Computed values

Compound & Symmetry & System & Method & Result \\
\hline
trigonal In$_4$Al$_2$AsP$_5$ & P3m1 & - & PET-MAD-S 1.6 (machine-learned potential) & C44 29.64 GPa; ν$_H$ 0.289; Vickers hardness H$_V$ from an empirical formula 5.015 GPa; polycrystalline longitudinal sound velocity 5.143 km/s; polycrystalline shear wave velocity 2.803 km/s; elastic Debye temperature θ$_D$ 321.3 K \\
Ba2LaTaO6 & C2/m & -3% biaxial strain in the (001) plane, other dimensions held & r2SCAN meta-GGA & mean distance to the closest neighbouring atom 2.148 Å; shortest O–neighbor distance in the first coordination shell 1.977 Å; d$_{max}$ from O to its first coordination shell 1.982 Å \\